Calculations on B1 cadmium sulfide with DFT-r2SCAN yield a modulus of elasticity in shear of 39 GPa and a modulus of elasticity of 100 GPa. In experiments on CdS (P63mc), the Young's modulus is 42 GPa. In experiments on CdS (hexagonal, P63mc), the shear modulus is 15 GPa (293 K, polycrystal average from single-crystal data).
Calculations on orthorhombic CTa$_2$Zr (space group Cmmm) with DFT-r2SCAN yield a modulus of elasticity in shear of 52 GPa and a modulus of elasticity of 142 GPa.